Relaxed structures from a DFT study of In on Hf's site near the interface of amorphous HfO2 on amorphous InGa3Zn2O8

They can include metastable forms and reference structures, such as a clean host or a free molecule. Learned potentials proposed many of the starting structures, and made any amorphous part.

A periodic cell (Ga60Hf79In21O320Zn40, charge -1), relaxed in HSE06:
520
Lattice="11 11 0 -11 11 0 0 0 25.96" pbc="T T T"
O -4.722 8.393 -0.001
O 6.229 8.44 0.044
Ga 0.856 4.849 0.184
Ga 0.863 15.87 0.153
O 0.659 1.359 0.41
O 0.624 12.346 0.386
Ga -9.187 9.371 0.597
Ga 1.783 9.359 0.554
O 4.5 5.747 0.733
O -6.665 10.984 0.681
O 4.135 10.973 0.698
O 4.51 16.746 0.732
O 0.477 8.076 0.84
O -7.568 8.446 0.898
O 3.406 8.436 0.91
Zn 4.774 12.865 0.922
O -0.692 16.909 0.913
O 0.34 19.251 0.918
O -0.734 5.834 0.955
Zn -6.226 12.898 1.001
In -1.249 2.395 1.08
In -1.255 13.446 1.105
O 7.773 9.915 1.33
O -3.287 9.964 1.297
O -3.81 5.791 1.648
O 1.816 16.542 1.641
O 1.814 5.512 1.676
Zn -3.927 7.901 1.736
Zn -3.703 11.848 1.708
Zn 7.298 11.815 1.708
O -3.832 16.859 1.715
Zn 7.061 7.98 1.792
In -1.228 9.8 1.832
In -1.179 20.77 1.835
O 1.029 10.369 1.949
O -9.878 10.412 1.989
Zn 5.683 15.543 2.049
Ga -6.475 9.767 2.1
Ga 4.455 9.757 2.092
Ga 1.41 12.29 2.125
O -4.774 13.636 2.145
Zn -5.314 15.588 2.067
Ga -9.576 12.309 2.155
O -7.823 13.03 2.209
O 3.15 13.038 2.174
O 6.191 13.586 2.161
Ga 0.495 6.772 2.268
O -2.004 7.771 2.333
Ga 0.492 17.796 2.254
O 0.613 3.033 2.414
In 3.448 6.759 2.442
O 0.59 14.023 2.395
In 3.47 17.758 2.428
O -2.015 18.734 2.401
O -2.086 3.694 2.534
Ga -2.108 5.581 2.504
O 9.394 11.829 2.477
O -1.663 11.866 2.477
O -2.08 14.76 2.55
Ga -2.121 16.655 2.559
Zn 2.614 3.846 2.713
Zn 2.605 14.849 2.682
O -5.77 8.062 2.847
O 5.19 8.067 2.869
O 5.775 11.016 2.952
O -5.203 11.055 2.993
O 1.734 18.862 3.104
O 1.705 7.848 3.151
O 4.219 4.915 3.378
O 4.219 15.908 3.361
O -7.606 10.142 3.515
O 3.337 10.166 3.502
O -0.4 16.799 3.538
O -0.422 5.788 3.553
Zn -3.448 13.917 3.602
Zn 7.54 13.872 3.594
Ga -9.45 9.658 3.742
Ga 1.506 9.655 3.731
Zn -6.932 12.002 3.721
Zn 4.058 12.025 3.667
Ga 0.157 4.068 3.897
Ga 0.145 15.07 3.877
O -0.73 9.63 3.974
O -0.699 20.619 3.982
O 1.161 11.745 4.08
O -9.811 11.752 4.116
O -2.841 6.033 4.26
O -2.796 17.032 4.346
In -1.973 7.936 4.476
Ga -4.246 10.635 4.478
Ga 6.733 10.628 4.451
In -0.919 11.786 4.501
In 10.095 11.772 4.502
In -1.971 18.961 4.521
O 1.887 4.279 4.588
O 1.883 15.277 4.556
Ga -5.569 7.863 4.704
Ga 5.411 7.859 4.715
O -3.92 8.869 4.699
O 7.066 8.865 4.695
O 3.462 6.899 4.891
O 8.025 11.925 4.936
O 3.471 17.898 4.877
O -0.754 2.952 5.038
O -2.968 11.935 4.964
O -0.758 13.96 5.033
O 6.618 14.548 5.094
O -4.38 14.554 5.11
Ga 3.45 16.05 5.145
Ga 3.455 5.056 5.168
O -7.305 12.959 5.291
O 3.69 12.95 5.264
Ga -3.785 5.183 5.54
O 1.591 9.294 5.588
Ga -3.789 16.186 5.581
O 1.611 20.277 5.588
O -5.104 6.427 5.713
O 5.883 6.424 5.726
O -5.134 11.226 5.979
O 5.857 11.225 5.957
In 1.908 12.247 6.005
In -9.087 12.26 6.032
Ga 2.742 8.024 6.129
Ga 2.764 19.011 6.134
Zn -5.926 13.904 6.178
Zn 5.066 13.901 6.155
O -6.429 8.679 6.345
O 4.556 8.684 6.345
O -1.286 7.886 6.435
O -1.276 18.901 6.471
O -0.203 0.316 6.57
O -0.205 11.321 6.561
Zn -0.015 9.318 6.674
Ga 7.43 12.086 6.744
Zn 0.017 20.316 6.692
Ga -0.557 3.394 6.802
O 4.073 4.526 6.841
Ga -3.558 12.089 6.768
Ga -0.553 14.392 6.8
O 4.067 15.525 6.822
Ga -6.263 10.366 7.11
Ga 4.73 10.374 7.099
O 1.045 2.636 7.327
O -0.463 5.138 7.293
O -3.056 5.182 7.26
O 1.054 13.633 7.308
O -0.464 16.136 7.296
O -3.061 16.184 7.299
Zn -5.337 7.225 7.41
Zn 5.648 7.236 7.418
O -7.975 10.996 7.389
O 3.019 11.003 7.379
O -1.917 2.327 7.571
Ga -1.881 6.606 7.613
O -4.677 13.312 7.582
O -1.908 13.325 7.582
O 6.314 13.309 7.563
Ga -1.879 17.606 7.627
O 2.041 7.418 7.712
O 2.049 18.413 7.713
O -2.7 10.756 7.798
O 8.29 10.762 7.785
O -3.597 7.64 8.231
O 7.395 7.645 8.228
Ga -1.092 11.642 8.198
Ga 9.894 11.651 8.191
Zn 0.923 5.888 8.278
Zn 0.924 16.886 8.278
O -5.227 10.387 8.609
O 5.767 10.39 8.598
In -3.317 3.602 8.666
O 0.402 9.8 8.658
In -3.31 14.596 8.69
O 0.42 20.788 8.667
Ga 4.211 4.665 8.774
Ga 7.44 9.412 8.848
Ga 4.211 15.666 8.757
O -6.455 6.652 8.886
O 4.542 6.655 8.896
Ga -3.557 9.407 8.856
Ga -8.797 10.333 8.904
Ga 2.193 10.336 8.89
Zn 1.779 2.654 9.029
Zn 1.779 13.652 9.016
O -0.805 6.893 9.205
Zn -5.527 12.529 9.188
Zn 5.469 12.534 9.177
O -7.228 13.873 9.159
O 3.771 13.877 9.151
O -0.801 17.887 9.216
Ga 2.846 7.387 9.446
Ga 2.851 18.383 9.449
O 6.014 15.635 9.547
O 2.369 5.46 9.598
O -7.544 9.17 9.588
O 3.448 9.176 9.577
O -4.989 15.633 9.565
O 2.372 16.459 9.596
Ga -0.278 8.686 10.01
O -9.045 11.775 9.973
O 1.951 11.775 9.963
O -1.099 11.985 10.031
O 9.9 11.986 10.022
Ga -0.273 19.683 10.015
O -2.054 9.312 10.127
O 8.949 9.314 10.117
O -3.823 13.051 10.103
O 7.174 13.058 10.087
In -4.68 6.636 10.19
In 6.322 6.638 10.191
O -2.135 4.159 10.431
O -4.575 8.827 10.481
O 6.424 8.834 10.474
O -2.135 15.154 10.454
O 1.335 7.827 10.598
O 1.341 18.821 10.605
Ga -1.446 5.863 10.672
Ga -6.135 9.88 10.677
Ga 4.861 9.885 10.664
Ga -1.446 16.863 10.684
O 1.122 3.147 10.763
O -6.174 11.7 10.775
O 4.823 11.704 10.766
O 1.124 14.146 10.754
Ga -2.688 11.934 11.02
Ga 8.308 11.945 11.008
Zn -10.521 11.445 11.126
Zn 0.484 11.445 11.128
O -2.856 6.849 11.165
In -7.684 12.995 11.21
In 3.311 12.997 11.203
O -2.855 17.855 11.165
Ga 1.843 4.806 11.405
Ga 1.843 15.804 11.4
Zn -3.75 14.473 11.578
Zn 7.25 14.484 11.558
O 3.532 4.018 11.698
O -0.025 5.326 11.686
Ga -3.048 8.802 11.678
Ga 7.954 8.813 11.668
O 3.529 15.016 11.7
O -0.022 16.323 11.69
O 0.093 9.602 11.849
O 0.094 20.599 11.848
O -5.911 6.67 11.867
O 5.1 6.665 11.875
In -0.71 3.149 12.04
In -0.71 14.145 12.041
O -3.302 10.682 12.21
O 7.696 10.693 12.198
O -6.469 9.374 12.392
O 4.525 9.371 12.377
Ga 4.727 5.053 12.534
Ga 1.137 8.038 12.489
O -2.627 13.096 12.506
O 8.374 13.109 12.492
Ga 4.72 16.059 12.532
Ga 1.142 19.032 12.494
O -0.001 1.292 12.812
O 2.111 6.323 12.815
O -0.005 12.289 12.811
O 2.111 17.317 12.824
O -8.177 11.949 12.925
O 2.82 11.952 12.921
O -4.785 15.096 12.984
O 6.222 15.116 12.968
Zn -5.303 8.054 13.195
Zn 5.702 8.062 13.186
O 1.278 3.72 13.34
O 1.269 14.712 13.338
O -0.403 7.41 13.401
O -3.396 8.234 13.362
O 7.608 8.249 13.354
O -0.403 18.406 13.402
Zn -0.605 10.419 13.468
Zn 10.401 10.419 13.466
Zn -7.54 10.222 13.632
Zn 3.462 10.223 13.62
O -1.289 4.209 13.805
O -1.297 15.207 13.806
Hf 0.257 5.527 13.868
Hf 0.255 16.52 13.869
O 2.112 8.622 14.046
Hf 1.572 1.938 14.105
Hf -3.58 11.796 14.097
Hf 7.423 11.8 14.088
Hf 1.565 12.932 14.108
O 2.112 19.616 14.055
O 4.3 5.246 14.377
O 4.305 16.248 14.377
Zn -2.076 7.459 14.534
Zn -2.074 18.474 14.528
Hf 3.185 6.934 14.705
O -2.06 10.687 14.73
O 8.939 10.686 14.721
O -5.264 13.016 14.73
O 5.738 13.028 14.708
Hf 3.18 17.93 14.72
O -6.078 7.939 14.973
O 4.925 7.946 14.961
Hf 5.748 15.02 15.041
O -10.45 10.803 15.056
O 0.548 10.812 15.057
Hf -5.272 15.009 15.057
O -4.863 10.612 15.28
O 6.134 10.617 15.263
O -2.525 13.133 15.337
O 8.48 13.134 15.328
O 1.665 5.692 15.36
O 1.658 16.682 15.366
O -7.692 10.575 15.528
O 3.311 10.581 15.518
O -7.961 13.434 15.5
O 3.026 13.443 15.496
O -3.664 5.058 15.586
O -0.918 5.952 15.609
O -3.681 16.049 15.588
O -0.927 16.95 15.607
O 0.406 2.201 15.752
Hf -1.854 4.086 15.807
O 0.399 13.209 15.757
Hf -1.871 15.09 15.806
Hf -1.052 11.858 16.111
Hf 9.952 11.851 16.106
Hf -6.389 11.973 16.132
Hf 4.604 11.992 16.105
O -3.038 18.909 16.149
O -3.035 7.908 16.156
Hf -9.425 9.462 16.165
Hf 1.581 9.464 16.153
Hf -4.833 8.853 16.445
Hf 6.165 8.861 16.433
O 2.712 7.686 16.593
O 2.702 18.684 16.607
O 0.003 8.118 16.706
O -0.007 19.111 16.71
O -0.032 4.122 17.048
O -5.591 14.942 17.043
O 5.415 14.943 17.024
Hf 1.837 2.99 17.149
Hf 0.687 6.209 17.078
O -0.053 15.125 17.058
Hf 0.663 17.203 17.075
Hf 1.822 13.999 17.15
O 5.482 7.171 17.537
O -0.896 10.393 17.502
O 10.115 10.383 17.494
O -5.51 7.181 17.555
O -5.048 12.2 17.631
O 5.927 12.185 17.609
O -2.549 4.274 17.706
Hf -1.862 8.501 17.747
O -2.563 15.28 17.711
Hf -1.873 19.499 17.748
Hf -4.145 5.614 17.805
Hf -4.161 16.61 17.816
O -1.469 1.833 17.87
O -6.056 9.711 17.923
O -3.516 9.686 17.921
O 4.943 9.684 17.93
O 7.485 9.696 17.902
O -8.828 10.099 17.893
O 2.157 10.11 17.882
O -1.476 12.845 17.883
O -7.495 12.876 17.891
O 3.489 12.886 17.88
O 2.182 4.834 18.004
O 2.161 15.844 18.006
Hf 3.687 8.07 18.438
O 1.061 1.771 18.536
Hf -7.33 8.098 18.452
O 1.046 12.781 18.547
O -2.756 6.845 18.671
O -2.776 17.852 18.677
Hf -5.728 13.831 18.818
Hf 5.272 13.825 18.792
Hf -0.927 3.646 18.896
O -0.238 5.767 18.901
Hf -0.952 14.665 18.909
O -0.259 16.783 18.907
O 1.663 7.513 18.98
O 1.651 18.546 19.02
Hf -4.594 10.935 19.236
Hf 6.403 10.924 19.235
Hf -0.928 11.432 19.253
Hf 10.064 11.414 19.254
Hf -8.337 11.503 19.33
Hf 2.663 11.51 19.312
O -4.918 15.749 19.435
O 6.099 15.74 19.421
O -0.862 8.434 19.545
O -0.881 19.444 19.556
O 3.841 6.447 19.67
O 3.834 17.454 19.659
O -4.092 13.09 19.816
O 6.912 13.083 19.769
Hf 1.778 5.621 19.918
Hf 1.762 16.643 19.913
O -6.382 11.943 19.997
O 4.613 11.934 19.98
O -7.719 9.437 20.096
O 3.246 9.414 20.09
O -2.632 10.805 20.121
O 8.354 10.812 20.116
O -2.135 4.532 20.243
O -10.23 10.776 20.172
O 0.776 10.784 20.16
O 0.731 3.903 20.314
O 0.719 14.911 20.312
O -2.159 15.536 20.263
O -1.103 2.082 20.415
Hf -1.536 6.508 20.435
O -6.816 14.45 20.444
O 4.197 14.443 20.421
Hf 0.972 8.772 20.514
O -1.129 13.089 20.456
Hf -1.573 17.534 20.455
Hf 0.916 19.773 20.556
O 6.122 9.764 20.941
O -4.85 9.763 20.959
O -8.661 12.616 21.142
O 2.35 12.621 21.121
Hf 4.726 5.335 21.196
Hf 7.572 14.299 21.232
Hf 4.726 16.329 21.171
O 0.415 6.793 21.258
O -2.945 7.692 21.311
Hf -3.422 14.29 21.287
O 0.39 17.788 21.282
O -2.96 18.732 21.33
Hf 0.551 13.31 21.536
Hf 0.535 2.306 21.561
O 2.655 5.604 21.742
O 2.661 16.573 21.716
Hf -2.878 9.628 21.813
Hf -6.634 9.052 21.871
Hf 4.37 9.07 21.861
O -0.715 9.482 21.932
Hf 8.132 9.737 21.89
O -4.376 4.932 21.965
O -5.716 7.189 22.017
O 5.282 7.202 22.021
Hf -6.809 13.019 22.009
Hf 4.196 13.019 21.993
O -4.383 15.928 21.991
O -0.809 20.501 21.987
O 2.284 19.421 22.135
O 2.268 8.445 22.153
O -1.859 5.735 22.45
O -6.782 10.971 22.529
O 4.216 10.981 22.534
O -4.795 13.167 22.516
O 6.209 13.179 22.456
O -1.89 16.727 22.456
O -2.237 2.838 22.791
Hf -3.755 6.669 22.943
O -2.328 13.839 22.932
O -6.776 14.985 22.907
O 4.223 14.965 22.881
Hf -3.759 17.718 22.924
O 0.51 3.527 23.132
Hf 1.621 6.766 23.074
O 0.448 14.484 23.131
Hf 1.658 17.729 23.079
O 0.418 11.946 23.23
O 0.396 1.027 23.268
O 8.143 11.127 23.438
O -3.762 8.689 23.501
O 7.256 8.72 23.53
O -2.317 10.752 23.497
Hf -0.317 10.145 23.749
Hf -1.339 4.37 23.832
In 0.007 21.118 23.807
Hf -1.368 15.407 23.871
O 0.299 8.183 23.959
O -6.712 8.933 24.019
O 4.264 8.938 24.013
O -7.819 12.719 24.036
O 3.133 12.719 24.024
O 0.537 19.146 24.087
Hf 7.242 12.983 24.245
O 3.095 6.368 24.402
Hf -3.899 13.226 24.408
O 3.124 17.341 24.395
O 0.312 5.794 24.525
O -5.199 5.94 24.465
O 5.788 5.995 24.478
O 0.285 16.777 24.475
Hf -7.025 10.875 24.568
Hf 3.893 10.872 24.568
Hf 1.279 2.2 24.685
O -2.518 6.49 24.733
O -4.905 11.32 24.683
Hf 1.245 13.2 24.667
O -2.507 17.579 24.715
Hf 4.14 4.5 24.789
O 5.955 11.33 24.835
Hf 4.173 15.432 24.777
O -2.962 3.799 24.935
O 1.859 10.269 24.94
O -9.009 10.332 25.02
O -2.99 14.957 25.047
Hf -3.491 9.949 25.144
Hf 7.483 9.976 25.148
Hf -6.363 7.431 25.341
O -1.449 20.434 25.324
Hf -0.831 7.339 25.392
Hf 4.617 7.474 25.351
O -5.585 14.016 25.411
O 5.425 14 25.402
Hf -0.807 18.393 25.355
O -0.336 3.498 25.528
O 2.336 3.843 25.488
O -1.404 9.398 25.498
O -0.348 14.517 25.538
O 2.318 14.834 25.457
Zn -3.786 5.31 25.757
Zn -3.79 16.522 25.805
O 8.216 12.248 25.942
O -2.789 12.33 25.898
